Computed values

indium sulfide InS, freestanding sheet, -0.75% uniaxial strain in its plane, at right angles to a shortest lattice vector by PBE+SOC -> valence band maximum below the vacuum level 6.26 eV
WS2, sheet by HSE06@PBE -> valence band maximum below the vacuum level 5.91 eV
WMoTe4, sheet by DFT-PBE -> valence band maximum below the vacuum level 4.80 eV
Sc2SeTe2, sheet by hybrid DFT (HSE06) -> valence band maximum below the vacuum level 5.70 eV
HfSSe, freestanding sheet by DFT (LDA) -> valence band maximum below the vacuum level 5.81 eV
BiSb3Te6, freestanding sheet by DFT-PBEsol -> valence band maximum below the vacuum level 5.05 eV
bismuth indium selenide BiInSe3, freestanding sheet, +3% biaxial strain in its plane by DFT-PBEsol (remark: doubtful) -> valence band maximum below the vacuum level 5.90 eV
BiInSe2Te, sheet by revPBE+D3 (remark: doubtful) -> valence band maximum below the vacuum level 5.67 eV
ordered W0.5Mo0.5SSe, freestanding sheet, +2.25% biaxial strain in its plane by DFT-PBE -> valence band maximum below the vacuum level 5.32 eV
BSb, sheet by DFT-PBE -> valence band maximum below the vacuum level 4.51 eV
Sb2OS2, sheet, +4.8% uniaxial strain in its plane, at right angles to a shortest lattice vector, other dimensions held by LAK -> valence band maximum below the vacuum level 5.65 eV
ordered In0.5Ga0.5Te, freestanding sheet by DFT-PBEsol (remark: doubtful) -> valence band maximum below the vacuum level 5.29 eV
GeSe, freestanding sheet, -1% biaxial strain in its plane by PBE+D3 (remark: doubtful) -> valence band maximum below the vacuum level 5.31 eV
Sn3Ge5S3Se5, sheet by r2SCAN+rVV10 (remark: doubtful) -> valence band maximum below the vacuum level 4.97 eV
BiSbSeTe2, sheet by HSE06@PBE (remark: doubtful) -> valence band maximum below the vacuum level 5.13 eV
ordered W0.5Mo0.5S2, freestanding sheet, +1.6% uniaxial strain along a shortest lattice vector by DFT-PBEsol -> valence band maximum below the vacuum level 5.88 eV